First-principles data

compound, space group, case, method, work function [eV]
AuNi3Sn3(010) slab, Cm, 6.0 Å thick film, HSE, 4.5
TiRh2, -, "(010) thin film, with a thickness of about 12 Å", GGA-PBEsol, 4.9